Calculated properties

When the (110) facet of tetragonal Ta₃Cr in P4/mmm (8.9 Å thick film) is calculated with DFT (PBEsol), the electron work function is 4.71 eV. When the (100) facet of tetragonal UCuBi₂ in P4/nmm (6.8 Å thick film) is calculated with DFT (PBEsol) (remark: not the ground state), the electron work function is 3.87 eV. We ran r2SCAN+rVV10 on the (110) surface of Ta8Co in I4/mmm (20.3 Å film) and found that its electron work function is 4.96 eV. We ran r2SCAN meta-GGA on a slab cut parallel to the (100) plane of PdAg₃ (approximately 12 Å in thickness, {0001}-oriented in the parent hexagonal frame, zinc in place of the outermost silver) and found that its electron work function is 4.58 eV. When the (11-20) facet of V₂CSn MAX phase (6.2 Å thick film) is calculated with DFT (PBEsol), the electron work function is 4.05 eV. We ran DFT-LDA on a slab cut parallel to the (111) plane of AuGa₂ (~10 Å thick) (remark: doubtful) and found that its electron work function is 4.49 eV. When the (100) surface of Mg2Ru2P in P4/mbm (9.0 Å film) is calculated with HSE06 hybrid DFT (remark: doubtful: the k-mesh, or the interpolation on it, may be too coarse), the electron work function is 3.33 eV. We ran optPBE-vdW on the (110) facet of orthorhombic CaLaNiCu in Amm2 (5.7 Å thick film) and found that its electron work function is 2.73 eV. We ran TM on the (11-20) surface of PtAuAg2 in R-3m (7.0 Å film) and found that its electron work function is 4.55 eV. When the (11-20) facet of rhombohedral BaCuZn₂ in R3m (4.3 Å thick film) is calculated with DFT (PBEsol), the electron work function is 2.93 eV. When the (100) facet of orthorhombic TaNb₂W₂Mo in Cmmm (9.6 Å thick film) is calculated with r2SCAN+SOC, the electron work function is 3.82 eV. We ran HSE06 hybrid DFT on the (100) facet of tetragonal FeCoNi₃ in I4mm (6.1 Å thick film) and found that its electron work function is 4.03 eV. We ran r2SCAN meta-GGA on the (10-10) facet of hexagonal Hf₃PdNi₂Al₃ in P-62m (18.0 Å thick film) and found that its electron work function is 3.99 eV. We ran rev-vdW-DF2 on the (100) surface of YPd2Ge2 in I4/mmm (8.4 Å film) and found that its electron work function is 4.50 eV. We ran DFT (PBEsol) on the (001) surface of Hf2V2C3 in C2/m (14.9 Å film) and found that its electron work function is 3.89 eV. We ran AM05 on the (11-20) facet of trigonal Hf₂Ta₂CN₃ in P-3m1 (6.1 Å thick film) and found that its electron work function is 3.55 eV. We ran r2SCAN meta-GGA on the (010) surface of TiSn2 in Fddd (7.3 Å film) and found that its electron work function is 4.12 eV. We ran r2SCAN+SOC on the (100) facet of tetragonal ThPt₂B₂C in I4/mmm (7.6 Å thick film) and found that its electron work function is 4.44 eV. We ran HSE06 hybrid DFT on the (10-10) facet of hexagonal NbCo₂ in P6₃/mmc (4.1 Å thick film) (remark: doubtful) and found that its electron work function is 3.77 eV. When the (010) facet of orthorhombic Sc₅PS₄ in Immm (10.3 Å thick film) is calculated with HISS, the electron work function is 2.53 eV. When a slab cut parallel to the (100) plane of BaNi₂Si (approximately 10 Å thick, with Ca on the outermost Ba sites) is calculated with r2SCAN meta-GGA, the electron work function is 3.61 eV. When the (110) facet of monoclinic Mn₂Ag₂AsS₆ in C2/m (10.1 Å thick film) is calculated with DFT (PBEsol) (remark: not the ground state), the electron work function is 4.95 eV. We ran r2SCAN meta-GGA on the (101) facet of tetragonal PdAuAl₄ in P4/mmm (10.3 Å thick film) and found that its electron work function is 4.14 eV. When the (11-20) surface of Ti3TaGa2C2 in P3m1 (7.6 Å film) is calculated with MS-B86bl, the electron work function is 3.10 eV. We ran vdW-DF2 on the (001) surface of Ti2RhSi2 in C2/m (7.9 Å film) and found that its electron work function is 4.34 eV. When the (10-10) facet of hexagonal Co₅Ni in P-62m (7.4 Å thick film) is calculated with r2SCAN meta-GGA, the electron work function is 4.40 eV. When the (11-20) facet of rhombohedral Zr₃NbN₄ in R-3m (6.4 Å thick film) is calculated with r2SCAN+rVV10, the electron work function is 2.97 eV. We ran DFT (PBEsol) on the (001) surface of Fe2Ir in C2/m (11.7 Å film) and found that its electron work function is 5.12 eV. When the (100) surface of Ag4Al5 in I4/mmm (8.6 Å film) is calculated with HSE06 hybrid DFT, the electron work function is 4.22 eV. When the (11-20) facet of hexagonal VNbCSn in P-6m2 (4.7 Å thick film) is calculated with HSE12, the electron work function is 3.88 eV. When the (100) facet of monoclinic SrY₄Se₅ in C2/m (11.8 Å thick film) is calculated with BEEF-vdW, the electron work function is 3.57 eV. We ran r2SCAN meta-GGA on the (100) surface of SrMgPt2Sn in I-4m2 (4.3 Å film) and found that its electron work function is 3.11 eV.